Simulation summary

At the r²SCAN+rVV10 level, Si substituting for Al (site 3 of 4) in NiCu3Al2 (P3m1) (25% Si) shows a spin polarization ratio near the Fermi energy of -16.48 % and a largest on-site spin moment of 0.554 μ_B.